According to DFT (r2SCAN), CaCuSbSe₃ (P2₁/m, #11) has a distance between the nearest copper and selenium atoms of 2.47 angstrom, a distance between the nearest antimony and selenium atoms of 2.81 angstrom and a distance between the nearest calcium and selenium atoms of 3.01 angstrom.
At the DFT (r2SCAN) level, Y₄CuZn₂Ga (R3̄m, #166) shows a distance between the nearest yttrium and copper atoms of 3.02 angstrom, a distance between the nearest yttrium and zinc atoms of 3.02 angstrom and a distance between the nearest yttrium and gallium atoms of 3.09 angstrom.
According to DFT (r2SCAN), YNi2Sn2 (C2/m) has a reflectance trough wavelength of 570 nm and a reflectance at the dip of 42 %.
At the DFT (r2SCAN) level, Pd4Au3In4 (Immm) shows an optical reflectivity R at 450 nm of 52 %, an optical reflectivity R at 550 nm of 62 %, an optical reflectivity R at 633 nm of 67 % and an optical reflectivity R at 650 nm of 68 %.
At the DFT (r2SCAN) level, ScRhCuAl (F4̄3m, #216) shows a heat of formation of -0.71 eV per atom.
At the r2SCAN+rVV10 level, RbLiTlCl₃ (P2₁/m, #11) shows a Li quadrupolar coupling constant C_Q (absolute value) of 0.066 MHz, a highest pure quadrupole resonance frequency of lithium of 0.036 MHz, a main component V_zz of the EFG tensor at Tl of -6.97 ×10²¹ V/m² and a thallium electric field gradient (EFG) asymmetry parameter of 0.59.
According to r2SCAN+rVV10, RbGdZnSe₃ (Cmcm, #63) has a barycentre of the filled part of the Zn 3d band referenced to the valence band edge E_v of -6.40 eV, a number of electrons in occupied 4p states per Se atom of 4.9 and a barycentre of the filled part of the Se 4p band referenced to the valence band edge E_v of -1.71 eV.
According to DFT (r2SCAN), ZrIrCuSn (F-43m) has a density of states effective mass for electrons of 3.4 m_0, an effective density of states in the conduction band at 300 K of 1.6e+20 cm^-3, a CB1–CB2 separation of 0.95 eV, a m_h of 0.55 m_0, a DOS effective mass m*_DOS (holes) of 4.5 m_0 and a VB effective density of states at 300 K of 2.4e+20 cm^-3.
According to DFT (r2SCAN), Ti2RhN (R-3m) has a mean Bader atomic volume of titanium of 9.0 Å^3, a mean Bader atomic volume of rhodium of 20.4 Å^3 and a mean Bader atomic volume of nitrogen of 10.9 Å^3.
According to r2SCAN with spin–orbit coupling, ZrVCl₆ (P3̄1c, #163) has a Zr orbital moment for magnetization along the c axis of -0.001 μ_B, a V orbital moment for magnetization along the c axis of -0.024 μ_B, a Zr orbital magnetic moment (spin quantization axis along [1 1̄ 0]) of -0.003 μ_B and a V orbital magnetic moment (spin quantization axis along [1 1̄ 0]) of -0.023 μ_B.
At the DFT (r2SCAN) level, La3Mg3IrAu2 (P-62m) shows a number of electrons in occupied 5d states per Au atom of 9.6 and a DOS-weighted average of E − E_F over occupied Au 5d states of -5.12 eV.
According to r2SCAN+rVV10 shifted to the HSE06 gap, Rb₄Pa₃US₁₂ (Im3̄m, #229) has a static refractive index n(0) of 2.65, a high-frequency dielectric constant of 7.01, a refractive index n (λ = 589 nm) of 3.27, a lowest photon energy with direct absorption coefficient α_dir ≥ 1 μm⁻¹ of 1.81 eV, a calculated excess of the optical onset over the energy gap of 0.01 eV and a lowest photon energy with direct absorption coefficient α_dir ≥ 10 μm⁻¹ of 1.90 eV.
According to DFT (r2SCAN), Au₈Ga₃ (Cmmm, #65) has a worst-axis ρ_0λ of 12.5 ×10⁻¹⁶ Ω m².
At the DFT (r2SCAN) level, C₁₄H₁₁N₃O₂S (P1̄, #2) shows an E_g (r2SCAN, no SOC) of 2.02 eV.
At the DFT (r2SCAN) level, Y4ZnGa3 (P4/mmm) shows a density of electronic states at ε_F of 0.47 per eV per atom.
According to DFT (r2SCAN), Sc₂RhIn (P4/mmm, #123) has a heat of formation of -0.79 eV per atom.
At the r2SCAN+rVV10 level, CsPtS2 (Cmcm) shows a mean Bader atomic volume of cesium of 39.2 Å^3, a mean Bader atomic volume of platinum of 25.0 Å^3 and a mean Bader atomic volume of sulfur of 30.6 Å^3.
At the DFT (r2SCAN) level, Ca₂Ag₄In₅ (Immm, #71) shows a calculated E_gap of 0.00 eV.
At the DFT (r2SCAN) level, copper molybdate-III shows a pressure coefficient of the band gap dE_g/dP of -71.0 meV/GPa, a calculated ∂E_g/∂(ln V) of 5.37 eV, a d ln M/d ln V of 0.12 and a B of 75.6 GPa. As measured, it has a bulk modulus of 62 GPa (α, powder, third-order Birch-Murnaghan fit, B0' = 5.1, high-pressure XRD).
At the DFT (r2SCAN) level, Y₂RuPd (P4/mmm, #123) shows a CIELAB lightness of 75, an a* value of -2, a color parameter b* of 2 and a chroma in the CIE L*a*b* colour space of 3.
According to DFT (r2SCAN), V5W4Fe (P4/mmm) has a worst-axis ρ_0λ of 14.6 ×10⁻¹⁶ Ω m² and a degree of spin polarization of the current of -12 %.
According to r2SCAN+U, SnV₅(PO₄)₆ (P1, #1) has a N(E_F) including spin-orbit coupling of 0.23 per eV per atom.
At the DFT (r2SCAN) level, Sc₃HfZr₂N₆ (C2/m, #12) shows a heat of formation of -2.10 eV per atom.
According to DFT (r2SCAN), Ca₂WN₃ (P1̄, #2) has a main component V_zz of the EFG tensor at W of -27.1 ×10²¹ V/m² and a tungsten electric field gradient (EFG) asymmetry parameter of 0.52.